DFT (r2SCAN) predicts that Zn4AuSc5 (P4/mmm, tetragonal) has a plasma frequency of 4.03 eV, a √⟨v_F²⟩ of 4.06 ×10⁵ m/s, a product of resistivity and mean free path of 13.2 ×10⁻¹⁶ Ω m², an ωp,min of 3.46 eV, a maximum plasma frequency of 4.28 eV and a ρλ along the most favorable axis of 11.7 ×10⁻¹⁶ Ω m².
DFT (r2SCAN) gives YZn2Ge (P4/mmm) an Im ε_inter at ħω = 3 eV of 10 and an Im ε_inter at ħω = 5 eV of 5.7.